A single sulfur impurity atom in fcc gold was studied in r²SCAN (remark: it replaces Au), where its heat of solution from its element equals 1.39 eV, its heat of solution at saturation equals 1.73 eV, its change of volume equals 0.8 Å³ per solute atom and its strongest binding with a neighbouring vacancy equals 0.50 eV.